{"formula": "metathesis reaction PtF6 + AlH(CH3)2 → PtHF5 + Al(CH3)2F in the gas phase", "xc": "ωB97X-D3(BJ)", "remark": "a species has a lower, rearranged form", "reaction entropy ΔSr (298 K, 1 bar) [J/(mol K)]": 43.7, "zero-point energy correction to the reaction enthalpy [kJ mol⁻¹]": 2.5}
{"formula": "gas-phase ligand exchange Ru(C2H5)Cp(CO)2 + AlI3 → RuCpI(CO)2 + Al(C2H5)I2", "xc": "ωB97X-D3(BJ)", "reaction entropy ΔSr (298 K, 1 bar) [J/(mol K)]": 20.9, "zero-point energy correction to the reaction enthalpy [kJ mol⁻¹]": -2.7}
{"formula": "the gas-phase reaction HF + Si(O)(OSiH3)2 → SiF(OH)(OSiH3)2", "case": "second reactant: a molecular model of a silanone, which is an Si=O; surface modeled: silica", "xc": "ωB97X-D3(BJ)", "reaction entropy ΔSr (298 K, 1 bar) [J/(mol K)]": -125.6, "zero-point energy correction to the reaction enthalpy [kJ mol⁻¹]": 11.1}
{"formula": "gas-phase abstraction Pt(MeCp)(CH3)3 + OH → Pt(MeCp)(CH2)(CH3)2 + H2O", "xc": "ωB97X-D3(BJ)", "reaction entropy ΔSr (298 K, 1 bar) [J/(mol K)]": 10.1, "zero-point energy correction to the reaction enthalpy [kJ mol⁻¹]": -3.2}